According to r2SCAN+rVV10, the (11-20) surface plane of rhombohedral Ca4Se3Te (space group R3m) has an IP of 5.27 eV. According to r²SCAN, the (010) surface plane of orthorhombic CuGePS (space group Pca21) has an IP of 5.02 eV. At the r2SCAN+rVV10 level, the (100) surface plane of tetragonal CaGa2Te4 (space group I422) shows an IP of 5.66 eV. According to r²SCAN, the (100) surface of CdSiN2 (space group Pna21) has an IP of 5.21 eV. According to r²SCAN, the (110) surface plane of orthorhombic AlO5Ti2 (space group Cmc21) has an IP of 3.86 eV. At the r²SCAN level, the (110) surface of Ca2ZrTiGe2O10 (space group P-1) shows an IP of 6.84 eV. At the r²SCAN level, the (110) surface plane of orthorhombic Bi2O3 (space group Pccn) shows an IP of 5.29 eV. According to r²SCAN, the (010) surface plane of monoclinic S2SeZn3 (space group Cc) has an IP of 6.20 eV. According to r²SCAN, the (101) surface plane of tetragonal K3NbO8 (space group I-42m) has an IP of 4.09 eV. At the r2SCAN+rVV10 level, the (110) surface plane of orthorhombic BiO4Ta (space group Pbcn) shows an IP of 5.98 eV. According to r2SCAN+U, the (210) surface of MgFeO(BO3) (space group Pnma) has an IP of 6.27 eV. According to r²SCAN, the (010) surface plane of orthorhombic GaN3OSr4 (space group Pbca) has an IP of 2.30 eV.